First-principles data

| Compound | Symmetry | System | measured | Functional | Remark | Result |
|---|---|---|---|---|---|---|
| SrInAl$_2$As | P3m1, #156 | - | - | optB86b-vdW | - | density of states within about 0.4 eV of the Fermi level 0.375 states/eV per atom |
| MoSi2-type FeAl2 | I4/mmm | neutral C interstitial, 27-atom cell, from the pure elements | - | GGA-PBEsol | - | formation energy 2.47 eV |
| Hf$_3$ZrCN$_3$ | Pmm2, #25 | - | - | GGA-PBE | - | density of states within about 0.4 eV of the Fermi level 0.279 states/eV per atom |
| Cu4SiGeO8 | I-4m2 | - | - | SevenNet-0 (machine-learned potential) | - | transverse speed of sound in a polycrystal 2.653 km/s; elastic Debye temperature 393.1 K |
| SrIr$_2$ | I4$_1$/amd, #141 | lanthanum substitutional on strontium, under -1% of biaxial strain in the (001) plane, 25% La | - | GGA-PBEsol | - | lattice constant a 5.354 Å; lattice constant c 7.743 Å; mean distance from the doped site to its 16 nearest neighbours 3.190 Å; change in volume per atom 0.043 % |
| Mg$_2$TiSiO$_6$ | R3, #146 | - | - | GGA-PBEsol | doubtful | hole mass (harmonic mean over directions) 2.027 m_e |
| ordered BaSi$_{1.5}$Ge$_{0.5}$ | Imm2, #44 | - | - | GGA-PBEsol | - | volume 25.4 Å³ per atom |
| ordered W$_{0.5}$Mo$_{0.5}$Te$_2$ | Cm, #8 | free-standing 2D crystal, 2 layers | - | rVV10 | - | mean distance to the nearest neighbour 2.765 Å; height between the outermost atoms 10.80 Å; mean spacing of the layers 7.142 Å |
| antifluorite Na$_2$Se | - | (110) facet, 9.7 Å film | - | MS2 | - | ionization potential 4.73 eV |
| ordered KCl$_{0.8}$Br$_{0.2}$ | R$\bar{3}$m, #166 | (11$\bar{2}$0) facet, 6.8 Å film | - | GGA-PBE | - | electron affinity 1.65 eV |
| ordered In$_{0.5}$Ga$_{0.5}$P | Cm, #8 | - | In0.5Ga0.5P (alloy, F-43m): band gap = 1.9 eV (298 K, direct, random alloy (disordered Ga/In)) | GGA-PBEsol | - | theoretical widest gap near the Fermi level 0.491 eV; theoretical gap between filled and empty levels 0.491 eV |
| antifluorite K$_2$S | - | (111) facet, 17.2 Å film | - | LAK | - | ionization potential 3.42 eV |
| ScTaO4 | Cmc21 | - | - | revPBE | doubtful | hole mass (harmonic mean over directions) 1.528 m_e |
| TiPN$_3$ | Amm2, #38 | neutral phosphorus vacancy, 30-atom cell, from the pure elements | - | LDA | doubtful: it includes the strain energy of another functional's geometry | formation energy 5.28 eV |
| C15 ZrV$_2$ | - | - | - | r²SCAN | - | density of states within about 0.4 eV of the Fermi level 1.802 states/eV per atom |
| CuPt-ordered In2AsSb | R3m | (11-20) surface, 9.1 Å film | - | HSE | - | electron affinity 3.87 eV |